non-crystalline HfO2 with 6.7 OH nm⁻², on which O-H* + MoOF4 → O-MoOF3* + HF has taken place, reaction MoOF3* + H2 → MoHOF2* + HF, 1.19 nm² cell; ωB97M-V//r2SCAN+rVV10 (remark: not checked against measurements; an unconfirmed saddle; one patch of a glass that a learned potential made; the precursor's own reaction is doubtful); surface reaction barrier starting from the adsorbed state 1.16 eV; ΔETS (vs. separated reactants) 1.06 eV
clean TiN(100), reaction CoCp2 → C10H9Co* + H* (by C-H scission, with the H going to the surface's N; CoCp2 = bis(cyclopentadienyl)cobalt), 1.16 nm² cell; r2SCAN+rVV10 (remark: this method missed its lab check on barriers); surface reaction barrier starting from the adsorbed state 1.21 eV; ΔETS (vs. separated reactants) 0.23 eV